Formula & System & Theory & Remark & Result & expt. \\
\hline
PdH/Ge(110) Schottky contact & - & r2SCAN with HSE06 band edges & this method failed its lab check & electron barrier 0.55 eV; hole barrier 0.10 eV & - \\
Ga-site Mg at the interface of HfN(111) with GaN(0001) & 2.85×10¹⁴ cm⁻² & HSE06 & another sort of site lies lower; the cell has a built-in field; a lone dopant may differ; an idealized interface; the same calculation in r2SCAN failed its lab check on Si and Ge & electron barrier 2.00 eV; hole barrier 1.20 eV & - \\
amorphous Si$_{x}$Hf$_{1-x}$O$_{2}$ (x = 0.8)/Si & - & r2SCAN with hybrid band edges & a learned potential made the glass; this method failed its lab check & electron barrier 2.682 eV; hole barrier 5.157 eV & - \\
film of cubic Mo$_{3}$Ge(110) on cubic TiPtGe(110) & - & r2SCAN+rVV10 with HSE06 band edges & this method failed a lab check: a barrier's change between two metals on one substrate & electron barrier 1.04 eV; hole barrier 0.46 eV & - \\
film of cubic YIr$_{2}$(100) on orthorhombic CoAsS(010) & - & r2SCAN+rVV10 with HSE06 band edges & this method failed a lab check: a barrier's change between two metals on one substrate & electron barrier 0.73 eV; hole barrier 1.06 eV & - \\
film of orthorhombic Pd$_{2}$B(110) on orthorhombic KAs(001) & - & r2SCAN+rVV10 with HSE06 band edges & this method failed a lab check: a barrier's change between two metals on one substrate & electron barrier 0.82 eV; hole barrier 0.53 eV & - \\
film of cubic Co(110) on SiC(110) (F-43m) & - & r2SCAN+rVV10 with HSE06 band edges & this method failed a lab check: a barrier's change between two metals on one substrate & electron barrier 0.74 eV; hole barrier 1.48 eV & Co on SiC (6H): Schottky barrier for electrons = 1.39 eV (300 K, n-type, linear fit in T, C-V) \\
NbAu$_{2}$/GaN(10-10) Schottky contact & - & r2SCAN with HSE06 band edges & this method failed its lab check & electron barrier 0.70 eV; hole barrier 2.45 eV & - \\
film of tetragonal MoO$_{2}$(101) on monoclinic CaAl$_{4}$O$_{7}$(110) & - & r2SCAN+rVV10 with HSE06 band edges & this method failed a lab check: a barrier's change between two metals on one substrate & electron barrier 2.25 eV; hole barrier 3.63 eV & - \\
amorphous Si$_{2}$Ta$_{2}$O$_{9}$/SiGe$_{3}$ & - & r2SCAN with hybrid band edges & a learned potential made the glass; this method failed its lab check & electron barrier 1.589 eV; hole barrier 4.35 eV & - \\
Nb(110)/ZrSiO$_{4}$(100) (zircon type) interface & - & r2SCAN+rVV10 with HSE06 band edges & - & electron barrier 1.75 eV & - \\
NbO on InAlAs2(001) & - & r2SCAN with HSE06 band edges & this method failed its lab check & electron barrier 0.49 eV; hole barrier 0.87 eV & - \\